Simulation summary

Calculations on the neutral V_{Li} defect (site 2 of 2) in AlGa2Li3O6 (space group C2/m, monoclinic) (calculated in a cell of 36 atoms) with PBEsol yield a net spin magnetic moment per cell of 0.995 μB and a maximum local spin moment of 0.090 μB.
With rVV10, we obtain for the I_{Te} defect (next to 2 Mo and 1 W) in Mo3Se5Te3W (space group P1, triclinic) (1 out of 6) (remark: doubtful: it relaxed to a cell whose proportions differ from the given one's by over 8%) a substitution energy of 0.6 eV.